With r2SCAN meta-GGA, we obtain for Ti₃Rh₂ [I4/mmm, #139] (remark: the crystal is unstable) a −ΔE_rxn for H₂ uptake of 1.35 eV per molecule.